DFT (PBEsol) gives tetragonal ordered Fe2As0.5P0.5 in P4mm, tetragonal (-2.4% equibiaxial strain in (001)) a density of electronic states g(E) within roughly 0.4 eV on either side of the Fermi level of 0.999 states/eV per atom, a largest single-site spin moment (m_max) of 1.690 μB and a mean in-plane stress σ_∥ (positive = tensile) of -6.682 GPa.
revPBE predicts that an atomically thin sheet of In5GaTe2Se4 (in-plane ε_xx = ε_yy = -3%) has an electron effective mass of 0.20 m_e.
DFT-LDA gives an atomically thin sheet of ZrNCl a theoretical lowest direct bandgap of 2.060 eV.
r2SCAN meta-GGA predicts that orthorhombic In2AlAsSb2 in Imm2, orthorhombic has a unit cell dimension a of 4.415 angstrom, a unit-cell edge length b of 13.34 angstrom, a cell length c of 6.255 angstrom, a density ρ of 5.184 g/cm^3, an average nearest-neighbor distance ⟨d_NN⟩ of 2.623 angstrom and a minimum first-shell coordination distance d_min of Al of 2.547 angstrom.
SevenNet-0 (machine-learned potential) gives tetragonal Pb2SnTaO6 in P4/mmm, tetragonal a volume of 14.0 A^3/atom.
EAM (force field) gives Al in Fm-3m an incompressibility of 81 GPa. In experiments on it, the bulk modulus is 76 GPa (polycrystal, average value).
DFT (PBE) predicts that filled skutterudite LaOs4P12 in Im-3, cubic has a volume of 15.9 A^3/atom.
DFT-LDA predicts that rhombohedral Fe3PtNi3 in R3m, rhombohedral has a density of electronic states g(E) within roughly 0.2 eV on either side of the Fermi level of 0.996 states/eV per atom, a spin polarization near E_F of -63.85 % and a largest single-site spin moment (m_max) of 2.721 μB.
PW91 predicts that tetragonal BaCaHf2O6 in P4/mmm, tetragonal has a theoretical energy band gap of 3.76 eV.
r2SCAN meta-GGA predicts that cubic Cs2KInI6 in Fm-3m, cubic has an electron effective mass of 0.37 m_e.
DFT (PBEsol) predicts that hexagonal ordered Na0.75Li0.25S in P-6m2, hexagonal (remark: doubtful) has a static dielectric constant ε_0 of 8.8.
r2SCAN meta-GGA gives rhombohedral TlGa3AlP5 in R3m, rhombohedral a volume of 21.6 A^3/atom.